Computed values

Task: estimate the PBEsol result for ScInN2 [R-3m].
Answer: lattice constant a 3.235 Å, lattice constant c 31.40 Å, density 6.575 g/cm³, mean distance to the nearest neighbour 2.266 Å and shortest distance between two atoms 2.233 Å

Q: What does SCAN give for a neutral nitrogen-site vacancy (VN) (next to 2 Nb and 4 Ti) in TiNbCN [I-4m2] (cell size N_atoms = 32)?
A: The density of states within about 0.4 eV of the Fermi level is 0.338 states/eV per atom.

Task: estimate the PBE result for CdInGaSe4 [I-4] (remark: doubtful).
Answer: static permittivity 11.3

Q: What does PET-OMAD-S (machine-learned potential) give for Al4PSb2As [Pmm2]?
A: The energy of formation is -0.27 eV/atom.